DFT results

With HSE06, we obtain for WBa4O7 (P21, No. 4) a formation energy of -2.67 eV atom⁻¹.
Calculations on Ni20Mg3B6 (Fm-3m, No. 225) with r2SCAN yield a formation energy of -0.29 eV atom⁻¹.
Calculations on Sr3AsI3 (I4132, No. 214) with r2SCAN yield a formation energy of -1.84 eV atom⁻¹.
With r2SCAN, we obtain for PtRh2Ta (P4/mmm, No. 123) (spin polarization neglected) a formation energy of -0.72 eV atom⁻¹.
Calculations on ZrHf2C2F2 (R-3m, No. 166) with r2SCAN yield a formation energy of -2.04 eV atom⁻¹.
Calculations on ScRu3Al2 (P-3m1) with r2SCAN yield a formation energy of -0.64 eV atom⁻¹.
With r²SCAN+rVV10, we obtain for Sb2Te3 (P-3c1, No. 165) a formation energy of -0.12 eV atom⁻¹. In the lab, Sb2Te3 (rhombohedral, R-3m) shows a formation enthalpy of -56.5 kJ/mol (298 K).
With r2SCAN, we obtain for Nb3YO9 (P21, No. 4) a formation energy of -3.14 eV atom⁻¹.
With r²SCAN+U, we obtain for AlFeLi2O4 (C2221, No. 20) a formation energy of -2.45 eV atom⁻¹.
Calculations on Sr3SiN3 (R-3) with r2SCAN yield a formation energy of -1.05 eV atom⁻¹.
Calculations on ReW4Si10 (Immm, No. 71) with r2SCAN yield a formation energy of -0.30 eV atom⁻¹.
With r2SCAN, we obtain for ZrLuN2 (Pmma, No. 51) a formation energy of -2.01 eV atom⁻¹.
Calculations on Yb2Si5N8 (Cc, No. 9) with r2SCAN yield a formation energy of -1.38 eV atom⁻¹.
With r2SCAN, we obtain for Zr2BN (R-3m) a formation energy of -1.37 eV atom⁻¹.
Calculations on Al5Pd3 (R-3m, No. 166) with r2SCAN yield a formation energy of -0.72 eV atom⁻¹.
Calculations on InTi6O4N4 (P21/m) with r2SCAN yield a formation energy of -2.28 eV atom⁻¹.